CCSD(T)//ωB97X-D3(BJ) run on gas-phase dissociative ionization e⁻ + Sc(vinyl)Cl2 → ScCl2 + C2H3⁺ + 2 e⁻ (remark: not checked against measurements) finished: thermodynamic energy threshold E_thr at 0 K = 12.51 eV
B2GP-PLYP-D3(BJ)//ωB97X-D3(BJ) run on dissociative electron ionisation of an isolated NiClBr molecule into NiCl⁺, atomic bromine and 2 outgoing electrons (remark: not checked against measurements) finished: thermodynamic energy threshold E_thr at 0 K = 12.43 eV
r2SCAN-D4//ωB97X-D3(BJ) run on gas-phase dissociative ionization e⁻ + RhCp(CO)(PF3) → RhCp(CO)⁺ + PF3 + 2 e⁻ (remark: not checked against measurements) finished: thermodynamic energy threshold E_thr at 0 K = 9.38 eV
PBE0-D3(BJ)//ωB97X-D3(BJ) run on dissociative ionization of gaseous PbS by electron impact to give Pb + S⁺ + 2 e⁻ (remark: not checked against measurements; an atom's spin-orbit lowering may be too small) finished: thermodynamic energy threshold E_thr at 0 K = 14.20 eV